PW91 gives Al2Cl3F3 in Fmmm (remark: doubtful: it includes the strain energy of another functional's geometry) an energy of mixing from AlF3 and AlCl3 in the Pm-3m structure of 80.53 meV/atom. DFT-PBEsol gives Al2ClF5 in I4/mmm (remark: doubtful: the cell and its end members may not have kept one structure) an energy of mixing from AlF3 and AlCl3 in the Pm-3m structure of 81.30 meV/atom.